[DFT-PBE] CoNiSi2 in Pmc2_1 (remark: doubtful: it includes the strain energy of another functional's geometry): ΔH_f = -0.51 eV per atom
[DFT (LDA)] matlockite-type BaClF, (100)-oriented surface, slab thickness = 6.6 Å: E_vac − E_CBM = 1.50 eV
[DFT-PBEsol] LaLuAl2O6 in Imm2: ΔH_f = -3.40 eV per atom
[DFT (LDA)] Hf2SSe2Te in Pm, 2D sheet, 2 monolayers: IP = 5.18 eV
[DFT-PBE] ZnCd3O4 in P-43m, neutral Zn vacancy, 32-atom cell, from the pure elements: E_form = 5.54 eV
[rVV10] α-molybdenum disilicide in I4/mmm, (001)-oriented surface, slab thickness = 7.8 Å: electronic DOS in a window of about ±0.2 eV centered on the Fermi energy = 0.471 states/eV per atom
[DFT (r2SCAN)] ordered CrI2.5Br0.5, 2D sheet: total magnetic moment per atom = 0.75 μB per atom
[SCAN] Al2Mg in Fd-3m, neutral aluminum monovacancy, calculated in a cell of 48 atoms: electronic DOS in a window of about ±0.4 eV centered on the Fermi energy = 0.418 states/eV per atom
[DFT (r2SCAN)] Cu2TlTe2 in I4/mmm, Ni substituting for Cu, 25% Ni: electronic DOS in a window of about ±0.4 eV centered on the Fermi energy = 0.471 states/eV per atom
[PET-MAD-S 1.6 (machine-learned potential)] B2 W0.5Mo0.5: volume per atom = 15.9 A^3/atom
[DFT-PBEsol] AsCu2 in P4/nmm: electronic DOS in a window of about ±0.2 eV centered on the Fermi energy = 0.359 states/eV per atom
[DFT-PBE] Hf2IMgN3 in P4/mmm, (110)-oriented surface, slab thickness = 6.7 Å: nearest-neighbor distance averaged over all atoms = 2.307 angstrom, height difference between the highest and lowest nuclei in the film = 6.789 angstrom, smallest interatomic separation = 2.122 angstrom
[DFT-PBEsol] Hg3Zn2SeTe4 in Cm, neutral Te vacancy (site 4 of 4), 30-atom cell: average outward displacement of the defect's nearest neighbors = -0.180 angstrom, maximum change in position of a host atom = 0.862 angstrom
[DFT (r2SCAN)] Mg2O8Pd3 in P6_3mc, gold substitutional on palladium, on 1 of 6 sublattice sites (remark: doubtful): total spin moment m_s of the cell = 1 μB, maximum local spin moment = 0.363 μB
[PBE+D3(BJ)] InGa5N6 in R3, P substituting for N (site 2 of 4), 1 in 12 (remark: doubtful: it includes the strain energy of another functional's geometry): ΔE_sub = 0.84 eV
[HSE06@PBE] alpha-gallium(III) nitride, (10-10)-oriented surface, slab thickness = 11.0 Å: theoretical band gap E_g = 2.85 eV; vs measured: bulk GaN (2H, P63mc): band gap = 3.4 eV
[DFT (LDA)] magnesium tungsten oxide in I4_1/amd: theoretical smallest valence-to-conduction band gap at the same k-point = 4.160 eV; vs measured: MgWO4 (wolframite, P2/c): band gap = 4.06 eV (direct, optical absorption)
[optB86b-vdW] CuPt-ordered In0.5Ga0.5Sb in R3m, (11-20)-oriented surface, slab thickness = 8.9 Å: IP = 4.69 eV
[r2SCAN+D3(BJ)] Se8Sn3Ta in C2/m: theoretical band gap E_g = 0.00 eV
[HSE03] PbSSeSn in R3m, (11-20)-oriented surface, slab thickness = 4.3 Å: E_vac − E_CBM = 3.24 eV
[DFT (LDA)] ZrMoS4 in P-6m2, Cl substituting for S (next to 3 Zr), under -1.6% of biaxial strain in the (0001) plane, 1 in 16: electronic DOS in a window of about ±0.4 eV centered on the Fermi energy = 0.268 states/eV per atom
[optB88-vdW] ordered Ta0.25Nb0.75Cr2 in P3m1 (remark: doubtful: it includes the strain energy of another functional's geometry): ΔH_f = -0.02 eV per atom
[SevenNet-l3i5 (machine-learned potential)] ordered Ta0.5Nb0.5N in P-3m1: Hill-averaged shear modulus G_H = 172.2 GPa, E_Hill = 438.4 GPa, elastic tensor component C11 = 525.8 GPa, elastic tensor component C12 = 247.6 GPa, elastic tensor component C13 = 143.7 GPa, elastic tensor component C33 = 787.3 GPa
[r2SCAN+SOC] B1 lead(II) selenide, (110)-oriented surface, slab thickness = 8.6 Å: IP = 4.84 eV
[DFT (r2SCAN)] ordered Ge0.5Si2.5N4 in Pm, neutral silicon monovacancy (site 2 of 5), 28-atom cell, chemical potentials of the pure elements (remark: doubtful: it includes the strain energy of another functional's geometry): E_form = 11.92 eV
[DFT (LDA)] ordered Sn0.25Si0.25Ge0.5 in R3m, neutral tin monovacancy (site 1 of 2), calculated in a cell of 32 atoms: average outward displacement of the defect's nearest neighbors = -0.542 angstrom, maximum change in position of a host atom = 0.661 angstrom
[DFT (r2SCAN)] CuSe, (110) film, about 8 Å thick, with O for the outermost Se: electronic DOS in a window of about ±0.2 eV centered on the Fermi energy = 0.871 states/eV per atom
[revPBE] rutile vanadium dioxide, (001)-oriented surface, slab thickness = 4.1 Å (remark: doubtful: it includes the strain energy of another functional's geometry): surface energy γ = 1.21 J/m2
[DFT-PBE] rutile-type vanadium(II) fluoride, neutral vanadium monovacancy, calculated in a cell of 24 atoms: average outward displacement of the defect's nearest neighbors = 0.198 angstrom, maximum change in position of a host atom = 0.260 angstrom
[PBE+D3(BJ)] ordered BaGe0.5Si0.5, thin film exposing the (010) face, thickness ≈ 8 Å, indices referred to the ordered cell: electronic DOS in a window of about ±0.2 eV centered on the Fermi energy = 0.886 states/eV per atom
[DFT (r2SCAN)] ordered CdS0.5Se0.5 in P4/mmm, neutral cadmium monovacancy (next to 2 S and 4 Se), calculated in a cell of 32 atoms (remark: doubtful): electronic DOS in a window of about ±0.4 eV centered on the Fermi energy = 0.307 states/eV per atom
[PET-OMat-S (machine-learned potential)] MoRuV2 in Fm-3m, (110)-oriented surface, slab thickness = 6.4 Å: surface energy γ = 2.75 J/m2